First-principles data

orthorhombic ZnAg₃ (Cmmm), in the AuAg₃ lattice
functional: GGA-PBE
remark: doubtful
mean density of states in a window of roughly ±0.2 eV centred on EF: 0.304 states/eV per atom
average electron speed at the Fermi level: 9.860 10⁵ m/s

cubic Ba₂ZrTiO₆ (Fm3̄m), external pressure of 7.5 GPa
functional: r²SCAN
volume: 13.2 Å^3/atom

monoclinic MnFe₃Co₄ (Cm), (001) plane strained biaxially by +2.4%
functional: RPBE
magnetization M: 2.22 Bohr magnetons per atom

HfSn3S3Se5 (P3m1)
functional: DFT-LDA
volume: 23.1 Å^3/atom

tetragonal RuO₂ (P4₂/mnm), under biaxial strain of +2.4% in the (001) plane, other dimensions fixed
functional: GGA-PBEsol
average nearest-neighbor distance: 1.976 angstrom
minimum first-shell distance around O: 1.976 angstrom
longest O–neighbour distance in the first coordination sphere: 1.995 angstrom

W₃S₅Se, 2D sheet
functional: TPSS
remark: doubtful: it includes the strain energy of another functional's geometry
formation energy: -0.76 eV/atom

tetragonal Sr₂HfSnO₆ (P4/mcc)
functional: HSE06@PBE
calculated band-gap energy: 5.42 eV

tetragonal ThCr₂Si₂ (I4/mmm), (001) plane strained biaxially by +1%
functional: GGA-PBEsol
volume: 17.0 Å^3/atom

trigonal WMoS₃Se (P3m1), (0001) plane strained biaxially by +2%
functional: PBE+D3(BJ)
calculated lowest direct bandgap: 0.749 eV

orthorhombic GeZrO₃ (Pnma)
functional: HSE06@PBE
calculated band-gap energy: 3.32 eV

cubic LiWRu₂ (Fm3̄m)
functional: MACE-MPA-0 (machine-learned potential)
volume: 13.8 Å^3/atom

cubic MoHg₇ (Fm3̄m)
functional: PET-OMat-S (machine-learned potential)
remark: without LO-TO splitting
highest phonon wavenumber at q = 0 (without LO–TO splitting): 112 cm-1